With PBE+D3, we obtain for AlIn3N4 (Pm-3m) (remark: doubtful: the cell and its end members may not have kept one structure) a ΔH_mix relative to AlN (Fm-3m) and InN (Fm-3m) of 197.0 meV atom⁻¹.
With DFT (PBE), we obtain for Ga substituting for Zn in B2 MnZn (Pm-3m) (1 in 16) a density of states within about 0.4 eV of the Fermi energy of 0.652 states/eV per atom, a net spin magnetisation per cell of 0.000 μ_B and a maximum local spin moment of 3.268 μ_B.
Calculations on the (110) face of cubic TlBi (F-43m, #216) (5.0 Å film) with DFT (PBE) yield an ionization energy of 4.26 eV.
With DFT (PBEsol), we obtain for rhombohedral Li2Mg4CoAu (R-3m, #166) a density of states within about 0.2 eV of the Fermi energy of 0.529 states/eV per atom.